HSE06 hybrid DFT gives N on C's site next to interstitial H in 4H-SiC (P63mc) (in its lowest form at each charge) (remark: not checked against measurements) a relaxation volume (charge 0) of -0.2 Å³, a slope of the formation energy with tensile biaxial strain in the (001) plane (charge 0) of 29 meV/%, a slope of the formation energy with tensile strain under uniaxial stress along [100] (charge 0, minimum over orientations) of 1 meV/% and a slope of the formation energy with tensile strain under uniaxial stress along [100] (charge 0, maximum over orientations) of 33 meV/%. r2SCAN meta-GGA gives the V(O)-Ga(Al) associate in α-alumina (in its lowest form at each charge) (remark: not checked against measurements) a relaxation volume (charge +2, Fermi level at the valence band top) of 6.5 Å³, a relaxation volume (charge +2, Fermi level at the conduction band bottom) of 22.4 Å³, a slope of the formation energy with tensile biaxial strain in the (001) plane (charge +2, Fermi level at the valence band top) of -12 meV/%, a slope of the formation energy with tensile strain under uniaxial stress along [100] (charge +2, Fermi level at the valence band top, minimum over orientations) of -13 meV/% and a slope of the formation energy with tensile strain under uniaxial stress along [100] (charge +2, Fermi level at the valence band top, maximum over orientations) of 2 meV/%.